DFT results

SiTeS [No. 14] was studied in r²SCAN+rVV10, where its ρ$_{calc}$ equals 3.57 g cm⁻³, its signed distance to the hull of all other phases (positive above) equals 28 meV atom⁻¹ and its cohesion energy equals 3.86 eV/atom.

Within DFT (r2SCAN), Al$_4$CuLiNaSi$_2$ [No. 107] is found to have a volume of 18.0 Å^3/atom.

Within hybrid DFT (HSE06), Cu2Ta4O11 [C2/c] is found to have a magnetization M of 0.00 Bohr magnetons per atom.

The (100) face of Cr$_3$Sb$_5$O$_{16}$ [No. 15] was studied in r²SCAN+U, where its E$_{ads}$(H$_2$O) equals -0.68 eV.